Simulation summary

With PBEsol+DMFT, we obtain for Mn substituting for Si in Cu2ZnSiSe4 (space group Pmn21) (1 in 4) a maximum long-time d-shell magnetic moment in the paramagnetic phase of 4.527 Bohr magnetons and an instantaneous d-shell moment (maximum over sites) of 4.588 Bohr magnetons.
With DFT-PBEsol, we obtain for the (100) surface of MnNi3 (space group I4/mmm) (7.0 Å film) (remark: not the ground state) a mean nearest-neighbour distance of 2.420 Å, a separation of the film's two opposite outermost atomic planes of 5.487 Å and a shortest nearest-neighbor distance of 2.397 Å.
Calculations on Y2TaNbO8 (space group P2) with DFT-PBEsol yield an incompressibility of 160 GPa.
Calculations on a silver-for-aluminum substitution (AgAl) in ScAlO3 perovskite (1 out of 8) with DFT (LDA) yield a total magnetic moment per cell of 2 Bohr magnetons and a highest spin magnetic moment among all atomic sites of 0.753 Bohr magnetons.
Calculations on a (11-20)-oriented Al4P3As surface (space group P3m1) (9.7-Å-thick slab) with DFT-PBEsol yield an ionization energy of 5.65 eV.
Calculations on a 2D form of V2MnBr6 (space group C2/m) (layer number N = 1) with SOGGA (remark: not the ground state) yield a total magnetic moment per atom of 1.22 μB/atom.
Calculations on the (110) surface of V5Cr4Ni (space group P4/mmm) (8.2 Å film) with PET-OMAD-S (machine-learned potential) yield an E_surf of 2.85 J/m².
Calculations on full-Heusler TiFe2Sn with DFT-r2SCAN yield a strong-absorption edge at α = 10 × 10⁴ cm⁻¹ of 1.078 eV, a reflectance at 589 nm of 60.47 % and an index of refraction at 193 nm of 1.798.